{"formula": "Co4GaAlO7", "sg": "No. 194", "xc": "PBE+U", "unit cell dimension a [Å]": 3.210, "unit-cell edge length c [Å]": 33.12}
{"formula": "TiSiO4", "sg": "No. 65", "case": "-0.5% equibiaxial strain in (001)", "xc": "PBE", "lowest optical phonon frequency at Γ (imaginary shown as negative) [cm-1]": 42.88}
{"formula": "Ba2BiNbO6", "sg": "No. 123", "xc": "PBE", "atomic volume [Å³/atom]": 16.3}
{"formula": "EuCaGe", "sg": "Pnma", "xc": "PBE+U", "total magnetic moment per atom [Bohr magnetons per atom]": 0.00}
{"formula": "CuBS2", "sg": "No. 122", "case": "-2.4% equibiaxial strain in (001)", "xc": "PBEsol", "atomic volume [Å³/atom]": 13.5}
{"formula": "Au4In3Sn", "sg": "No. 25", "case": "(010)-plane biaxial strain: +3%, cell clamped out of plane", "xc": "PBE", "remark": "doubtful: the k-mesh, or the interpolation on it, may be too coarse", "density of electronic states g(E) within roughly 0.2 eV on either side of the Fermi level [states/eV per atom]": 0.333}
{"formula": "WReS3Te", "sg": "No. 156", "xc": "PBE+D3(BJ)", "atomic volume [Å³/atom]": 19.0}
{"formula": "rock-salt CsCl", "observed": "CsCl (CsCl type, Pm-3m): shear modulus = 10.03 GPa (298 K, Hill average from single-crystal constants, ultrasonic pulse); CsCl (cubic, Pm-3m): Young's modulus = 25 GPa (293 K, polycrystal average from single-crystal data)", "xc": "PBE", "Hill-averaged shear modulus GH [GPa]": 6.16, "VRH-averaged elastic modulus E [GPa]": 15.85, "C11 [GPa]": 27.41, "C12 [GPa]": 4.93, "C44 [GPa]": 4.02}
{"formula": "CrO3", "sg": "Ama2", "case": "+3% uniaxial strain along [100], other dimensions held", "xc": "r2SCAN+D3(BJ)", "longest center-to-vertex distance in the Cr coordination polyhedron [Å]": 1.760}
{"formula": "Sr2PbSnO6", "sg": "No. 12", "xc": "PBE", "calculated bandgap [eV]": 0.85}
{"formula": "CoAlCu2", "sg": "P4mm", "xc": "MACE-MPA-0 (machine-learned potential)", "C44 [GPa]": 105.5, "Hill-averaged Poisson ratio": 0.346}
{"formula": "SrMg2As2", "sg": "P-3m1", "xc": "PBE+D3(BJ)", "average electron effective mass [m₀]": 0.35}